- 4H-silicon carbide in P6_3mc, vanadium-on-Si substitution neighboring a C vacancy, 4H polytype, charge -2, spin 1/2, on the hexagonal site of C and the quasi-cubic site of Si, about Cs symmetry, nucleus: V with 3 C at 2.12 to 2.26 Å and 3 Si at 2.49 to 2.59 Å, part of the defect and with the most spin: r2SCAN on HSE06 geometries (remark: not checked against measurements) quadrupole coupling eQVzz/h of ⁵¹V 6.15 MHz